Calculated properties

[r²SCAN] Pd2Ni (No. 139): hyperbolic spectral bandwidth Δ(ħω) = 0.00 eV, mean interband ε″ (800–2500 nm) = 39
[r²SCAN] AlAu2Mg8 (No. 44): distance between the nearest magnesium and gold atoms = 2.76 Å, distance between the nearest magnesium and aluminum atoms = 2.87 Å, nearest-neighbour Mg–Mg distance = 2.92 Å
[r²SCAN] Ca2IrGe2 (P4/mbm): volume per atom = 20 Å^3/atom
[r²SCAN] AlPtFeMn (No. 216): 3d-projected electron count per Mn site in the occupied bands = 5.6, mean energy of the filled manganese 3d states measured from the Fermi level = -2.78 eV, 3d-projected electron count per Fe site in the occupied bands = 6.9, mean energy of the filled iron 3d states measured from the Fermi level = -2.04 eV, 5d-projected electron count per Pt site in the occupied bands = 9.0, mean energy of the filled platinum 5d states measured from the Fermi level = -4.31 eV